Relaxed structures from a DFT study of Te on Sb's site at the Sb core of the 30° Shockley partial in AlSb (F-43m)

They can include metastable forms and reference structures, such as a clean host or a free molecule. Learned potentials proposed many of the starting structures, and made any amorphous part.

The host after the guest has left (288 Al and 288 Sb atoms), relaxed in r2SCAN:
576
Lattice="23.3494 -21.4254 1.0394 22.1577 21.4254 -0.9375 0 0 17.4789" pbc="T T T"
Sb 13.623 10.255 -0.399
Al 16.165 11.133 -0.261
Al 31.303 11.133 -0.34
Sb 18.731 6.676 -0.215
Sb 26.316 6.658 -0.181
Al 28.832 7.543 -0.242
Al 21.263 7.554 -0.178
Sb 21.237 10.23 -0.19
Sb 28.799 10.215 -0.246
Al 23.764 11.112 -0.185
Sb 16.191 13.813 -0.23
Al 18.731 14.694 -0.15
Al 26.298 14.671 -0.18
Al 26.389 3.986 -0.122
Sb 23.773 13.79 -0.144
Sb 18.799 17.37 -0.053
Sb 26.354 17.354 -0.094
Al 21.336 18.271 -0.021
Al 14.094 -3.155 0.237
Al 29.267 -3.124 0.251
Sb 31.917 -7.561 0.424
Al 11.644 -6.756 0.448
Sb 11.612 -4.085 0.42
Sb 34.472 -3.908 0.416
Al 34.45 -6.611 0.525
Sb 9.131 -7.634 0.629
Al 6.751 -3.281 0.694
Sb 7.263 -0.643 0.775
Al 37.036 -3.065 0.914
Sb 44.886 -0.475 1.205
Al 4.631 0.419 1.166
Al 42.396 0.451 1.252
Sb 37.214 -0.407 1.376
Sb 4.722 3.092 1.372
Al 7.311 3.849 1.52
Al 37.589 4.077 1.624
Sb 7.309 6.574 1.561
Sb 37.627 6.74 1.664
Al 9.822 7.547 1.71
Sb 12.382 3.098 1.833
Sb 35.083 3.25 1.81
Al 32.592 7.607 1.798
Sb 32.572 10.268 1.819
Al 12.355 11.178 1.761
Al 14.943 3.988 1.944
Sb 14.906 6.673 1.866
Sb 30.098 6.667 1.936
Sb 17.436 10.239 1.936
Al 30.161 3.992 2.002
Sb 22.526 6.658 2.014
Al 25.048 7.537 2.005
Al 17.446 7.558 1.956
Sb 25.009 10.207 1.997
Al 19.971 11.122 1.993
Al 27.528 11.08 1.95
Sb 27.505 13.745 1.994
Sb 19.99 13.801 2.034
Sb 32.748 -0.457 2.114
Al 12.468 0.436 2.075
Sb 20.07 3.108 2.057
Sb 27.653 3.097 2.067
Al 22.595 3.986 2.074
Al 22.521 14.689 2.051
Sb 22.585 17.367 2.145
Al 25.116 18.266 2.121
Sb 9.889 -0.651 2.237
Sb 17.699 -0.454 2.207
Sb 25.291 -0.467 2.219
Al 20.213 0.439 2.201
Al 27.805 0.426 2.18
Sb 20.418 -18.296 2.406
Al 22.943 -17.397 2.381
Al 22.99 -6.694 2.445
Sb 15.351 -4.026 2.429
Sb 22.922 -4.021 2.366
Al 17.854 -3.126 2.357
Al 25.446 -3.137 2.376
Sb 23.006 -14.721 2.453
Al 17.98 -13.807 2.509
Al 25.533 -13.828 2.476
Sb 25.557 -11.152 2.49
Sb 17.979 -11.135 2.528
Al 20.497 -10.251 2.483
Al 28.092 -10.271 2.548
Sb 20.468 -7.577 2.456
Sb 28.079 -7.592 2.503
Al 15.411 -6.702 2.507
Sb 30.568 -4.015 2.477
Al 33.095 -3.079 2.531
Al 12.932 -10.28 2.632
Sb 12.907 -7.613 2.624
Al 30.61 -6.691 2.583
Al 10.285 -3.272 2.61
Al 35.065 0.71 2.618
Sb 33.178 -11.181 2.694
Sb 35.724 -7.551 2.741
Al 7.853 -6.811 2.845
Sb 7.82 -4.16 2.942
Al 38.275 -6.698 2.984
Sb 38.335 -4.02 3.076
Al 40.9 -3.145 3.18
Sb 3.168 -0.475 3.222
Al 0.651 0.454 3.279
Sb 41.166 -0.477 3.421
Al 38.667 0.394 3.519
Sb 8.609 3.055 3.824
Sb 38.819 3.094 3.753
Sb 11.113 6.681 3.934
Al 36.364 7.638 3.857
Al 11.125 4 4.006
Al 33.877 4.174 4.003
Sb 33.836 6.815 3.991
Al 13.642 7.59 4.033
Sb 13.633 10.277 3.973
Al 31.309 11.112 4.03
Al 28.834 7.548 4.127
Sb 28.797 10.217 4.126
Al 16.172 11.151 4.11
Sb 16.191 13.832 4.142
Sb 16.241 3.113 4.163
Sb 31.433 3.102 4.173
Al 18.78 3.993 4.221
Al 26.382 3.982 4.246
Sb 18.723 6.669 4.156
Sb 26.318 6.655 4.188
Al 21.255 7.548 4.192
Sb 21.231 10.224 4.18
Al 23.757 11.107 4.187
Sb 23.759 13.783 4.23
Al 18.733 14.705 4.223
Al 26.278 14.666 4.197
Sb 13.797 -0.461 4.331
Al 16.346 0.439 4.325
Al 31.526 0.406 4.323
Sb 23.867 3.096 4.269
Sb 26.304 17.342 4.294
Sb 18.797 17.382 4.326
Al 21.338 18.284 4.348
Sb 21.481 -0.458 4.4
Sb 29.025 -0.467 4.403
Al 8.927 0.43 4.424
Al 24.002 0.425 4.387
Al 21.635 -3.128 4.532
Sb 24.207 -18.296 4.552
Al 19.161 -17.404 4.606
Al 26.751 -17.405 4.581
Al 21.744 -13.829 4.643
Sb 24.265 -7.588 4.636
Al 19.192 -6.684 4.633
Sb 19.117 -4.011 4.554
Sb 26.733 -4.031 4.581
Al 14.057 -3.126 4.589
Al 29.259 -3.128 4.626
Sb 19.226 -14.724 4.674
Sb 26.81 -14.726 4.651
Al 29.358 -13.859 4.734
Sb 21.76 -11.152 4.662
Sb 29.378 -11.168 4.738
Al 24.284 -10.263 4.669
Al 16.712 -10.243 4.716
Sb 16.676 -7.571 4.692
Al 26.794 -6.705 4.67
Sb 14.196 -11.121 4.814
Sb 31.923 -7.56 4.792
Al 11.633 -6.75 4.818
Sb 11.589 -4.082 4.781
Sb 34.489 -3.908 4.781
Al 31.912 -10.256 4.855
Al 34.458 -6.613 4.891
Sb 9.133 -7.652 5.002
Al 6.643 -3.165 5.172
Al 35.119 0.71 5.233
Al 37.073 -3.1 5.264
Sb 6.706 -0.495 5.488
Al 4.291 0.507 5.458
Sb 44.894 -0.459 5.568
Al 42.376 0.443 5.644
Sb 37.433 -0.475 5.725
Sb 4.653 3.158 5.738
Al 7.221 4.045 5.879
Al 37.614 4.078 5.949
Sb 7.259 6.716 5.917
Sb 37.637 6.739 6.006
Sb 35.125 3.227 6.129
Al 9.812 7.567 6.088
Al 12.356 11.184 6.136
Sb 12.458 3.117 6.23
Sb 14.925 6.7 6.244
Al 32.589 7.618 6.205
Sb 32.572 10.277 6.208
Al 14.981 4.026 6.333
Al 30.154 3.998 6.339
Sb 30.096 6.673 6.306
Al 17.46 7.574 6.33
Sb 17.441 10.25 6.305
Al 27.536 11.099 6.322
Sb 20.063 3.106 6.425
Sb 27.648 3.098 6.434
Al 22.592 3.983 6.444
Sb 22.526 6.658 6.383
Al 25.05 7.541 6.372
Sb 25.017 10.215 6.366
Al 19.974 11.125 6.364
Sb 19.989 13.801 6.404
Sb 27.525 13.771 6.364
Al 22.515 14.691 6.424
Sb 32.961 -0.397 6.469
Sb 22.569 17.368 6.521
Al 25.088 18.281 6.5
Sb 10.266 -0.476 6.632
Sb 25.269 -0.472 6.586
Sb 17.628 -0.447 6.554
Al 20.168 0.434 6.553
Al 27.77 0.426 6.57
Al 12.709 0.474 6.595
Al 22.935 -17.397 6.747
Sb 22.918 -4.023 6.726
Al 17.832 -3.116 6.722
Al 25.441 -3.141 6.741
Sb 20.41 -18.301 6.776
Sb 23.006 -14.72 6.82
Al 25.537 -13.83 6.838
Al 20.5 -10.251 6.846
Sb 20.468 -7.578 6.814
Al 22.989 -6.695 6.809
Sb 15.322 -4.008 6.788
Sb 30.593 -3.992 6.842
Al 17.986 -13.805 6.867
Sb 25.561 -11.151 6.856
Sb 17.983 -11.134 6.885
Al 28.095 -10.265 6.909
Sb 28.09 -7.583 6.869
Al 15.399 -6.686 6.874
Al 30.623 -6.674 6.949
Al 10.322 -3.139 6.944
Al 33.127 -3.044 6.889
Al 12.926 -10.255 7.014
Sb 12.891 -7.579 7.011
Sb 33.179 -11.165 7.071
Sb 35.722 -7.546 7.116
Al 7.878 -6.77 7.206
Sb 7.877 -4.107 7.293
Al 38.27 -6.693 7.365
Sb 38.319 -4.012 7.471
Al 40.879 -3.131 7.557
Sb 3.103 -0.46 7.636
Al 0.618 0.457 7.684
Al 8.027 0.452 7.69
Sb 41.079 -0.454 7.819
Al 38.57 0.476 7.963
Sb 8.466 3.097 8.063
Sb 38.798 3.152 8.132
Al 36.375 7.594 8.211
Al 11.061 3.915 8.344
Al 33.877 4.038 8.346
Sb 11.076 6.622 8.304
Sb 33.865 6.707 8.345
Sb 13.619 10.253 8.345
Al 13.612 7.559 8.404
Al 31.307 11.14 8.399
Sb 16.267 3.116 8.544
Sb 31.396 3.123 8.531
Sb 18.733 6.676 8.529
Al 28.833 7.547 8.497
Sb 28.802 10.221 8.494
Al 16.161 11.132 8.48
Sb 16.187 13.812 8.511
Al 31.604 0.461 8.613
Sb 23.873 3.097 8.637
Al 18.797 4.001 8.6
Al 26.388 3.987 8.614
Sb 26.317 6.66 8.557
Al 21.263 7.555 8.564
Sb 21.236 10.23 8.551
Al 23.761 11.114 8.556
Sb 23.765 13.791 8.599
Al 18.725 14.694 8.59
Al 26.285 14.682 8.564
Sb 21.485 -0.462 8.737
Sb 29.092 -0.459 8.739
Al 23.998 0.424 8.748
Sb 18.788 17.37 8.687
Sb 26.322 17.361 8.658
Al 21.321 18.276 8.718
Sb 13.887 -0.463 8.847
Al 16.406 0.447 8.766
Sb 24.183 -18.29 8.927
Sb 19.123 -4.02 8.903
Sb 26.738 -4.024 8.946
Al 21.638 -3.132 8.893
Al 19.16 -17.394 8.977
Al 26.716 -17.38 8.957
Sb 19.223 -14.715 9.042
Sb 26.795 -14.705 9.035
Al 21.743 -13.824 9.01
Sb 21.76 -11.146 9.03
Al 24.285 -10.259 9.036
Sb 16.683 -7.586 9.042
Sb 24.266 -7.583 9.002
Al 19.197 -6.694 8.993
Al 26.796 -6.7 9.036
Al 14.079 -3.132 8.988
Al 29.268 -3.124 8.988
Al 29.331 -13.81 9.123
Sb 29.367 -11.131 9.12
Al 16.716 -10.26 9.076
Sb 14.208 -11.166 9.158
Al 31.908 -10.242 9.228
Sb 31.92 -7.55 9.165
Al 11.621 -6.674 9.2
Sb 11.565 -3.978 9.171
Sb 34.477 -3.902 9.157
Al 34.454 -6.604 9.265
Sb 9.137 -7.624 9.37
Al 6.684 -3.182 9.526
Al 37.042 -3.062 9.655
Sb 6.833 -0.508 9.819
Al 4.359 0.462 9.841
Sb 44.863 -0.469 9.942
Al 42.38 0.452 9.993
Sb 37.23 -0.405 10.12
Sb 4.627 3.134 10.1
Al 7.179 4.032 10.211
Sb 7.248 6.708 10.277
Al 37.593 4.076 10.358
Sb 37.63 6.74 10.391
Al 9.801 7.562 10.45
Sb 35.087 3.249 10.548
Al 32.595 7.595 10.531
Sb 32.58 10.252 10.546
Al 12.353 11.182 10.503
Sb 12.405 3.051 10.59
Sb 14.906 6.667 10.611
Al 14.951 3.983 10.693
Al 30.16 3.988 10.739
Sb 30.099 6.663 10.672
Al 25.055 7.544 10.743
Al 17.446 7.559 10.698
Sb 17.432 10.238 10.676
Sb 25.017 10.215 10.735
Al 19.967 11.121 10.733
Al 27.535 11.093 10.689
Sb 27.52 13.763 10.73
Sb 20.088 3.109 10.795
Sb 27.652 3.095 10.804
Al 22.607 3.991 10.812
Sb 22.534 6.663 10.753
Sb 19.982 13.8 10.775
Al 22.51 14.689 10.792
Sb 17.764 -0.46 10.913
Sb 25.283 -0.47 10.944
Sb 32.752 -0.454 10.854
Al 20.258 0.439 10.919
Al 27.799 0.423 10.912
Sb 22.561 17.366 10.888
Al 25.08 18.276 10.863
Sb 20.405 -18.295 11.145
Al 22.924 -17.387 11.119
Sb 15.375 -4.045 11.147
Sb 22.918 -4.022 11.094
Al 17.873 -3.132 11.087
Al 25.444 -3.14 11.11
Al 12.669 0.418 11.089
Sb 22.998 -14.712 11.193
Al 17.984 -13.808 11.243
Al 25.523 -13.817 11.216
Sb 25.551 -11.142 11.232
Al 20.499 -10.253 11.218
Sb 20.467 -7.578 11.185
Sb 28.076 -7.58 11.246
Al 15.427 -6.718 11.235
Al 22.989 -6.696 11.179
Sb 30.567 -4.009 11.216
Sb 17.981 -11.136 11.258
Al 12.941 -10.301 11.346
Al 28.083 -10.255 11.292
Sb 12.926 -7.639 11.318
Al 30.609 -6.684 11.324
Al 33.096 -3.076 11.271
Sb 33.175 -11.168 11.436
Al 35.073 0.71 11.358
Sb 35.724 -7.547 11.483
Al 10.377 -3.296 11.492
Al 7.875 -6.796 11.582
Al 38.275 -6.696 11.726
Sb 7.875 -4.139 11.672
Sb 38.336 -4.018 11.819
Al 40.9 -3.141 11.925
Sb 3.069 -0.464 11.991
Al 0.585 0.458 12.048
Al 8.013 0.487 11.994
Sb 10.381 -0.681 12.106
Sb 41.181 -0.475 12.18
Al 38.678 0.396 12.27
Sb 8.473 3.113 12.392
Sb 38.818 3.099 12.496
Al 36.369 7.625 12.588
Al 11.069 3.931 12.702
Al 33.878 4.17 12.741
Sb 11.076 6.632 12.665
Sb 33.837 6.81 12.728
Sb 13.62 10.257 12.711
Al 13.614 7.562 12.768
Al 16.161 11.14 12.85
Al 31.316 11.078 12.758
Sb 16.284 3.113 12.9
Sb 31.432 3.1 12.912
Sb 18.737 6.68 12.893
Sb 26.319 6.653 12.926
Al 28.834 7.541 12.864
Al 21.266 7.556 12.93
Sb 21.236 10.23 12.918
Sb 28.797 10.208 12.861
Al 23.761 11.111 12.924
Sb 16.186 13.824 12.884
Al 26.281 14.668 12.93
Sb 23.872 3.095 13.009
Al 18.808 4.008 12.96
Al 26.385 3.98 12.985
Sb 23.762 13.786 12.965
Al 18.728 14.701 12.965
Sb 26.31 17.344 13.016
Sb 14.133 -0.501 13.145
Sb 21.504 -0.459 13.134
Sb 29.018 -0.467 13.14
Al 24.017 0.423 13.123
Al 31.521 0.405 13.06
Al 16.581 0.454 13.103
Sb 18.793 17.379 13.072
Al 21.334 18.283 13.096
Sb 24.172 -18.291 13.296
Al 26.707 -17.386 13.322
Sb 19.133 -4.018 13.288
Sb 26.728 -4.031 13.322
Al 14.148 -3.183 13.348
Al 21.647 -3.13 13.269
Al 19.162 -17.402 13.352
Sb 19.225 -14.722 13.417
Sb 26.79 -14.711 13.402
Al 21.744 -13.828 13.39
Sb 21.757 -11.15 13.406
Al 24.283 -10.264 13.417
Sb 16.687 -7.584 13.425
Sb 24.26 -7.587 13.379
Al 19.201 -6.692 13.369
Al 26.79 -6.706 13.418
Al 29.254 -3.127 13.366
Al 29.33 -13.826 13.494
Sb 14.203 -11.137 13.537
Sb 29.367 -11.144 13.491
Al 16.718 -10.255 13.451
Sb 31.921 -7.553 13.533
Sb 11.724 -4.264 13.535
Sb 34.489 -3.905 13.522
Al 31.906 -10.247 13.596
Al 11.697 -6.895 13.56
Al 34.456 -6.609 13.632
Sb 9.159 -7.694 13.716
Al 6.656 -3.182 13.865
Al 37.073 -3.099 14.006
Al 35.118 0.711 13.974
Sb 6.709 -0.492 14.06
Al 4.281 0.479 14.2
Sb 44.909 -0.464 14.365
Al 42.387 0.442 14.418
Sb 37.433 -0.473 14.469
Sb 4.632 3.135 14.459
Al 7.198 4.001 14.577
Sb 7.255 6.681 14.646
Al 37.613 4.081 14.693
Sb 37.633 6.743 14.751
Al 9.801 7.559 14.815
Sb 12.451 3.078 14.927
Sb 35.124 3.228 14.872
Al 32.587 7.609 14.945
Sb 32.573 10.264 14.949
Al 12.352 11.178 14.872
Sb 10.487 -0.712 15.019
Al 14.978 4.008 15.047
Sb 14.921 6.686 14.972
Sb 30.094 6.668 15.045
Sb 17.44 10.246 15.042
Al 30.152 3.994 15.079
Sb 22.532 6.662 15.122
Al 25.054 7.54 15.111
Al 17.458 7.569 15.063
Sb 25.017 10.213 15.103
Al 19.974 11.125 15.101
Al 27.536 11.088 15.057
Sb 19.994 13.801 15.142
Sb 27.528 13.758 15.092
Sb 32.957 -0.397 15.207
Sb 20.08 3.109 15.167
Sb 27.647 3.096 15.176
Al 22.603 3.989 15.185
Al 22.522 14.692 15.162
Al 25.115 18.27 15.233
Sb 17.748 -0.457 15.342
Sb 25.266 -0.471 15.335
Al 12.852 0.443 15.253
Al 20.251 0.439 15.32
Al 27.768 0.424 15.312
Sb 22.586 17.371 15.26
Sb 20.41 -18.3 15.526
Al 22.937 -17.4 15.504
Sb 22.918 -4.022 15.471
Al 17.88 -3.13 15.474
Al 25.44 -3.139 15.485
Sb 23.006 -14.722 15.573
Al 17.984 -13.804 15.611
Al 25.538 -13.836 15.6
Sb 25.559 -11.156 15.608
Sb 17.98 -11.134 15.631
Al 20.497 -10.251 15.591
Sb 20.466 -7.578 15.56
Sb 28.087 -7.589 15.62
Al 15.428 -6.72 15.622
Al 22.987 -6.695 15.553
Sb 15.382 -4.045 15.551
Sb 30.589 -3.992 15.582
Al 33.123 -3.044 15.629
Al 28.096 -10.275 15.674
Al 30.619 -6.675 15.692
Al 10.423 -3.329 15.652
Sb 33.173 -11.172 15.803
Al 12.946 -10.318 15.759
Sb 12.938 -7.663 15.764
Sb 35.72 -7.55 15.855
Al 7.894 -6.831 15.909
Sb 7.924 -4.181 15.949
Al 8.258 0.426 16.028
Al 38.268 -6.696 16.105
Sb 38.317 -4.015 16.213
Al 40.878 -3.134 16.302
Sb 3.238 -0.484 16.45
Al 0.707 0.441 16.469
Sb 41.072 -0.457 16.573
Al 38.565 0.479 16.71
Sb 8.537 3.034 16.725
Sb 38.796 3.155 16.878
Al 11.093 3.937 17.044
Sb 11.086 6.635 17.021
Al 36.374 7.59 16.965
Al 33.873 4.041 17.088
Sb 33.861 6.711 17.091
Al 13.621 7.562 17.132
Sb 16.259 3.118 17.272
Sb 31.394 3.123 17.273
Al 18.794 4.001 17.332
Al 31.602 0.461 17.353
Sb 23.874 3.097 17.382
Sb 13.929 -0.479 17.524
Sb 21.501 -0.461 17.522
Sb 29.09 -0.459 17.481
Al 24.008 0.426 17.509
Al 16.439 0.453 17.49
Al 21.647 -3.132 17.646
Sb 24.215 -18.302 17.675
Al 19.159 -17.394 17.725
Al 26.758 -17.415 17.712
Sb 24.264 -7.583 17.747
Al 19.2 -6.696 17.746
Sb 19.135 -4.023 17.669
Sb 26.737 -4.023 17.69
Sb 19.22 -14.715 17.788
Sb 26.815 -14.737 17.788
Al 21.74 -13.824 17.758
Sb 21.757 -11.146 17.775
Al 16.715 -10.263 17.828
Al 24.283 -10.26 17.782
Sb 16.688 -7.591 17.807
Al 26.794 -6.699 17.782
Al 29.366 -13.884 17.892
Sb 14.208 -11.172 17.929
Sb 29.38 -11.187 17.872
Al 31.907 -10.256 17.967
